r²SCAN+rVV10 predicts that EuSrTe2 (R-3m, No. 166) has an electrons per atom (filled shells, Eu 5d) of 1.4, an electrons per atom (filled shells, Eu 4f) of 7.0, a band centre from the Fermi level (filled shells, Eu 4f) of -0.19 eV, an electrons per atom (filled shells, Te 5s) of 1.7, a band centre from the Fermi level (filled shells, Te 5s) of -11.54 eV and an electrons per atom (filled shells, Te 5p) of 5.0.
r²SCAN+rVV10 predicts that GeH2At2 (C2/m, No. 12) has an electrons per atom (filled shells, At 6p) of 5.0 and a band centre from the valence band top (filled shells, At 6p) of -1.85 eV.
r²SCAN+rVV10 gives C12H16O2 (P-1, No. 2) an electrons per atom (filled shells, C 2p) of 2.8, a band centre from the valence band top (filled shells, C 2p) of -4.57 eV, an electrons per atom (filled shells, H 1s) of 0.7, a band centre from the valence band top (filled shells, H 1s) of -4.93 eV, an electrons per atom (filled shells, O 2p) of 4.6 and a band centre from the valence band top (filled shells, O 2p) of -3.51 eV.
r²SCAN gives AgScLa4 (P4/mmm, No. 123) an electrons per atom (filled shells, Ag 4d) of 9.7 and a band centre from the Fermi level (filled shells, Ag 4d) of -5.04 eV.